According to DFT (r2SCAN), B on In's site next to interstitial H in zinc-blende InP in F-43m (charge -1, C3v symmetry, local vibrational mode: the 2nd highest of 7 found about its light atoms, a bend or wag of H across its bond to B, 2-fold degenerate) (remark: the defect has a further local mode, which wasn't calculated) has an isotope shift of the harmonic wavenumber (D in place of the defect's H) of -281.9 cm-1 and a harmonic H/D wavenumber ratio (D in place of the defect's H) of 1.394. At the DFT (r2SCAN) level, an iron dopant on a silicon site (Fe_{Si}) in disilicon dinitride oxide (Si₂N₂O) in Cmc2₁ (total magnetic moment 4 μB for q = 0 and 5 μB for q = -1) (remark: such energies were too low in their lab check) shows a vertical emission energy if radiative (electron capture at charge 0) of 3.78 eV, a vertical photoionization energy (electron release from charge -1) of 5.24 eV, a vertical emission energy if radiative (hole capture at charge -1) of 0.38 eV and a vertical photoionization energy (hole release from charge 0) of 1.85 eV. According to RPBE//rev-vdW-DF2, CH3N adsorbed on Al/Cu-terminated θ-CuAl2(101) (remark: the same calculation in rev-vdW-DF2 missed its lab check) has a formation energy (against CH4(g), NH3(g) and H2(g)) of 0.89 eV. According to hybrid DFT (HSE06), vanadium (V, which isn't a vacancy) on Ga's site in InGaZnO4 in P2/m (Ga and Zn ordered in rows, charge 0, spin 1, about Cs symmetry, nucleus: O with 1 Ga at 1.88 Å, 1 V at 1.93 Å and 1 Zn at 2.00 Å, 1.93 Å from the atom with the most spin, mean of 2 alike) has an isotropic ¹⁷O hyperfine coupling a of 3.12 MHz, an axial ¹⁷O hyperfine coupling b (A∥ = a + 2b) of -2.28 MHz, a quadrupole coupling eQVzz/h of ¹⁷O of 4.60 MHz, a field-gradient asymmetry η of 0.58, a net spin on the atom (in its Voronoi cell) of 0.025 electrons and a net s spin on the atom (in its PAW sphere) of -0.001 electrons. According to harmonic transition-state theory on r2SCAN+rVV10//rev-vdW-DF2, the reaction C2H2* → 2 CH* on Al/Cu-terminated η2-CuAl(001) (axes b < c < a) (remark: the same calculation in rev-vdW-DF2 missed its lab check on barriers) has a log10 of the forward rate constant in s⁻¹ (200 °C) of -7.0, a log10 of the forward rate constant in s⁻¹ (300 °C) of -3.5, a log10 of the forward rate constant in s⁻¹ (400 °C) of -1.1, a log10 of the backward rate constant in s⁻¹ (300 °C, per site at unit coverages) of -3.3 and a log10 of the reaction probability per collision from the gas (300 °C) of -2.4. According to HSE06 + a hydrogenic model with r2SCAN's band mass, an interstitial copper atom (Cuᵢ) in ordered Mg₀.₁₂₅Zn₀.₈₇₅Se in F-43m (ordered phase of the alloy) (remark: a lower state may be missing; less sure for a partly filled d or f shell; the host's gap may be too narrow; this method missed its lab check) has a transition level above valence band (+1/0) of 2.47 eV and a transition level below conduction band (+1/0) of 0.02 eV. At the r2SCAN+rVV10 level, a surface O atom (bonded to H and Si, and to Y of the adsorbate; donating an H bond to O; level with the adsorbate-free surface's top heavy atom) beside the adsorbed product of the step O-Y(MeCp)2* + O3 → O-Y(MeCp)(MeCpO3)* (earlier: Y(MeCp)3 binds at O-H and loses MeCp as MeCpH) on hydroxylated α-cristobalite SiO₂(101) (single silanols, 4.9 OH/nm²) (adsorbate coverage of 0.61 per nm²) (remark: the product may have lower forms) shows a bond length O-H of 0.97 Å, a bond length O-Si of 1.67 Å, a bond length O-Y (to the adsorbate) of 2.48 Å and a hydrogen-bond length from H to its acceptor (donated to O) of 2.17 Å. At the ωB97M-V//ωB97X-D3(BJ) level, the gas-phase ion-pair formation e⁻ + GeF(hmds) → GeF⁻ + hmds⁺ (rearranged) + e⁻ (hmds: bis(trimethylsilyl)amido) (remark: not checked against measurements) shows a thermochemical threshold energy at 0 K of 8.70 eV. According to r2SCAN on HSE06 geometries, Ca on Ga's site next to Fe on Ga's site in wurtzite GaN in P63mc (charge 0, spin 2, about Cs symmetry, nucleus: Ga with 4 N at 1.94 to 1.96 Å, 3.21 Å from the atom with the most spin, mean of 2 alike) has a quadrupole coupling eQVzz/h of ⁶⁹Ga of 7.63 MHz and a net spin on the atom (in its Voronoi cell) of 0.013 electrons. At the RPBE//rev-vdW-DF2 level, Si₃H₈* dissociation to SiH₃SiH₂SiH₂* and H* on the Ni/Si-terminated NiSi(111) surface at a preadsorbed CO coverage of 8.6 nm⁻² (lateral cell area: 1.16 nm²) (remark: not checked against measurements; the surface itself rearranges; the layer rearranges into a higher form than its reference, and a lower one may exist) shows a reaction energy (each species adsorbed separately) of -0.42 eV. At the DD-PBE0 on HSE06 geometries level, the carbon–silicon complex (C_{N}–Si_{Al}) in wurtzite aluminum nitride (charge +1, spin 1/2, about Cs symmetry, nucleus: C with 1 Si at 1.82 Å and 3 Al at 1.99 to 2.11 Å, part of the defect and with the most spin) shows an isotropic ¹³C hyperfine coupling a of 24.9 MHz, an axial ¹³C hyperfine coupling b (A∥ = a + 2b) of 54.9 MHz and a net spin on the atom (in its Voronoi cell) of 0.608 electrons. At the HISS level, a tungsten dopant on a titanium site (W_{Ti}) in rutile (titanium dioxide) (total magnetic moment 1 μB for q = +1 and 2 μB for q = 0) (remark: depends on the cell's size; the host also self-traps holes; from an extrapolated curve; such barriers missed their lab check, and real ones can be far lower) shows a classical capture barrier from the configuration-coordinate curves (hole capture at charge 0) of 1.33 eV and a Marcus capture barrier (hole capture at charge 0) of 1.15 eV. According to LAK on r2SCAN geometries, a Zn atom (bonded to 4 O; 3.69 Å from the defect) at an O vacancy (charge +2; the missing O was bonded to 2 In and 2 Zn; nearest metals Zn at 2.3 Å, Zn at 2.3 Å, In at 2.7 Å, In at 3.0 Å and Zn at 3.0 Å) in amorphous In-Zn oxide (In:Zn = 1:2) (remark: such values missed their lab check; a learned potential made the glass) has a quadrupole coupling C_Q of ⁶⁷Zn of 14.8 MHz. At the DFT (r2SCAN) level, rutile GeO₂ (P42/mnm) with a 2.08% W fraction on the Ge sublattice (7.5×10²⁰ cm⁻³) (neutral-dopant supercell, cell held at the pristine r2SCAN lattice, point symmetry mmm at the site, spin-orbit coupling omitted) (remark: not checked against measurements; another form is close in energy, and other methods may prefer it; dopant states pin the Fermi level, so the carrier count is an estimate) shows a share of the conduction band edge on W of 0.3 % and a spin splitting of the conduction band edge (minority minus majority) of 0.009 eV. At the PBE0-D3(BJ)//ωB97X-D3(BJ) level, the encounter complex in the gas-phase protolytic reaction of Al(CH₃)(OH)₂ with H₂O yielding Al(OH)₃ and CH₄ (S = 0) (remark: not checked against measurements) shows an enthalpy at 298 K relative to the separated reactants of -78.2 kJ/mol. At the DFT (r2SCAN) level, a strontium dopant on a zirconium site (Sr_{Zr}) in ordered Hf₀.₅Zr₀.₅O₂ in Cmmm shows a Bader charge of the Sr atom (defect charge 0) of 1.58 e and a Bader charge of the Sr atom (defect charge -2) of 1.59 e. According to r2SCAN+rVV10, the etch step H(g) → H (on the site's neighbour Ge), with the surface's Ge-Ge parted (the first reaction of H• near the Ge-Ge back bond of (*Ge)(*Si)GeH2; once the site has reacted with 1 H2) on Si₀.₅Ge₀.₅(100)-(2×1):H (one H per dimer atom) (near the site: one Ge that starts bonded to Si at 2.39, Ge at 2.43, Ge at 2.44 and Ge at 2.45 Å, 1.22 nm² cell) (remark: this method missed its lab check on barriers; another bond may react more easily; no saddle was found; one random arrangement of the alloy; semilocal DFT tends to lower or remove radicals' barriers) has an activation barrier (from the start of the path) of 0.00 eV. At the transition-state theory on ωB97M-V//r2SCAN+rVV10 level, the reaction SbH3(g) → SbH2* + H* (dissociative adsorption; SbH2 goes to the Ga atom and H to the Sb atom) at two bonded surface atoms (bare Ga and bare Sb) on clean GaSb (110) (lateral cell area of 1.58 nm²) (remark: r2SCAN+rVV10 missed its lab check on barriers) shows a log10 of the rate of crossing the barrier in s⁻¹ (from the gas at 1 Torr, per free site, 400 °C) of -1.2, a log10 of the rate of crossing the barrier in s⁻¹ (from the gas at 1 Torr, per free site, 550 °C) of -0.4, a log10 of the rate of crossing the barrier in s⁻¹ (from the gas at 1 Torr, per free site, 700 °C) of 0.1, a log10 of the rate constant of crossing the barrier in s⁻¹ (from the adsorbed state, 400 °C) of 4.6, a log10 of the rate constant of crossing the barrier in s⁻¹ (from the adsorbed state, 550 °C) of 6.1 and a log10 of the rate constant of crossing the barrier in s⁻¹ (from the adsorbed state, 700 °C) of 7.1. At the DFT (r2SCAN) level, niobium phosphide (NbP) in I4₁md (NbAs structure, under uniaxial tensile stress along [001]) shows a volume change (at 30% tensile strain) of 15.3 %, a volume change (at 32.5% tensile strain) of 16.7 %, a volume change (at 35% tensile strain) of 18.2 % and a volume change (at 37.5% tensile strain) of 19.4 %. According to r2SCAN with semicore states, a Zn atom (bonded to 5 O at 1.98 to 2.34 Å) in amorphous In-Ga-Zn oxide (In:Ga:Zn = 1:1:4) (defect-free, quenched sample 5) (remark: such values missed their lab check; a learned potential made the glass) has a quadrupole coupling C_Q of ⁶⁷Zn of 30.3 MHz. According to DFT (r2SCAN), a freestanding 0.66 nm (100) film of cobalt monosilicide (CoSi) in P2₁3 (12-atomic-layer slab, both surfaces Co/Si-terminated and cut 0.87 Å above the next Co/Si layer, ordered Cl adlayer on the top surface at 5.2 atoms/nm²) (remark: not checked against measurements; magnetic here, unlike the bulk, perhaps spuriously) has an adsorption energy per Cl atom (against ½ Cl2, negative if bound, without zero-point energy) of -2.01 eV. According to HISS, a Si dangling bond (backed by three C) with N in place of the Si near the interface of SiO2 on the polar faces of 4H-SiC (model 3) (0.7 Å deep in 4H-SiC, interface 1, Si-face (0001) 4H-SiC/SiO₂) (remark: one site in one model; the same calculation in HSE06 missed its lab check) has a transition level above valence band of 4H-SiC (+1/0) of 1.06 eV and a transition level above valence band of 4H-SiC (0/-1) of 3.56 eV. At the LAK on r2SCAN geometries level, a Ga atom (bonded to 5 O at 1.85 to 2.18 Å) in indium gallium oxide (amorphous, 1 In per 2 Ga) (defect-free, melt-quenched sample 8) (remark: such values missed their lab check; a learned potential made the glass) shows a quadrupole coupling C_Q of ⁷¹Ga of 24.6 MHz. At the r2SCAN+rVV10 level, polar orthorhombic (Pca21) HfO2 with Al on 3.12% of the cation sites and H on 1.56% of the anion sites (stress-free, one quasi-random Hf31AlO63H cell) shows a density of 10.369 g/cm³ and an effective polar phonon frequency of 314 cm-1. At the DFT (r2SCAN) level, amorphous HfAl₂O₅ with one added Ti atom (average of the lowest-energy sites of the cells) (remark: not checked against measurements; a learned potential made the glass; an electronic state is unsure) shows a transition level above valence band (+3/0) of 3.72 eV. According to DFT (r2SCAN), the sulfur–vacancy complex (S_{P}–V_{Ga}) in zinc-blende gallium phosphide in F-43m (defect charge of -2) (remark: such values missed their lab check, which had only other elements; one k-point can split like atoms by about 0.3 eV) has an initial-state P 2p binding-energy shift from the perfect crystal (mean over 3 atoms 2.8 Å from the defect's centre) of -1.41 eV, an initial-state Ga 2p binding-energy shift from the perfect crystal (mean over 3 atoms 3.0 Å from the defect's centre) of -0.15 eV, an initial-state Ga 2p binding-energy shift from the perfect crystal (mean over 6 atoms 4.0 Å from the defect's centre) of -0.74 eV and an initial-state Ga 2p binding-energy shift from the perfect crystal (mean over 3 atoms 4.8 Å from the defect's centre) of -0.76 eV. According to LAK on r2SCAN geometries, a Ga atom (bonded to 5 O; 3.29 Å from the defect) at an O vacancy holding two H (charge 0; as two H on metals; the missing O was bonded to 3 In and 1 Ga; nearest metals In at 2.1 Å, Ga at 2.2 Å, In at 2.4 Å, In at 2.4 Å and Ga at 3.7 Å) in amorphous InGaZnO_x (In/Ga/Zn molar ratio 3/2/1) (remark: such values missed their lab check; a learned potential made the glass) has a quadrupole coupling C_Q of ⁷¹Ga of -29.7 MHz. According to HSE06 ΔSCF on r2SCAN+rVV10 geometries, a C atom (in C4H10N; bonded to 3 H and C; one of 2 alike) of the adsorbed product of the step SiH2(NEt2)2 → SiH2(NEt2)* + NEt2* on bare monoclinic HfO2(-111) (coverage 0.76 per nm²) (remark: its lab check passed, but had no case like this; the product may have lower forms) has a core-level C 1s binding energy (from the vacuum level of the adsorbate-free surface, calibrated to one measured line) of 289.46 eV. At the DFT (r2SCAN) level, dissolved V in MoP in P-6m2 (rich limits set by the pure elements or spontaneous vacancies, ignoring other compounds) (remark: this method missed its lab check) shows an equilibrium activation energy of diffusion by Mo vacancies, from its most stable site (Mo-rich) of 6.29 eV and an equilibrium activation energy of diffusion by Mo vacancies, from its most stable site (P-rich) of 4.88 eV. At the RPBE level, Ti diffusion along the Σ5 (001) twist grain boundary in bcc Mo (remark: the same calculation in r2SCAN missed its lab check) shows an activation energy including any defect formation (along [310]) of 2.52 eV, an activation energy including any defect formation (along [-130]) of 2.52 eV, an activation energy in the easiest direction minus the bulk's of -1.57 eV and an activation energy in the easiest direction minus the bulk's, plus the segregation energy of -1.45 eV. According to HISS, a Si dangling bond (backed by three Si) with added Cl near the interface of SiO2 on Si0.75Ge0.25(001) strained to Si (distance from interface 2 into the Si₀.₇₅Ge₀.₂₅: 0.8 Å) (remark: one site in one model; the site was built around H, so may be tight; a lower structure may be missing; not checked against measurements) has a passivation reaction energy (negative if exothermic) exchanging atoms with Cl2 molecules (Fermi level at mid-gap of Si0.75Ge0.25) of -2.14 eV and a passivation reaction energy (negative if exothermic) from HCl, releasing 1/2 H2 (Fermi level at mid-gap of Si0.75Ge0.25) of -1.12 eV. According to RPBE on r2SCAN geometries, Ptᵢ migration in niobium nitride (NbN) in P-6m2 (remark: not checked against measurements) has a migration barrier (within the (001) plane) of 2.17 eV, a migration barrier (in all three dimensions) of 2.87 eV, a solution energy at the highest saddle (against bulk Pt) of 12.91 eV, an energy of the true interstitial above the lowest form, where it takes a host atom's site of 0.67 eV and a migration barrier as a true interstitial, never resting on a host atom's site of 2.20 eV.